Computed values

Q: What does mBJ give for monoclinic GaScN2 [C2/m, #12]?
A: The calculated bandgap is 2.2 eV.

Q: What does MACE-MPA-0 (machine-learned potential) give for Fe4NiPtB6 [C2/m] (2 + 2 superlattice)?
A: The arithmetic mean of the Voigt and Reuss shear moduli is 90.76 GPa and the Young's modulus (Voigt–Reuss–Hill average) is 242.6 GPa.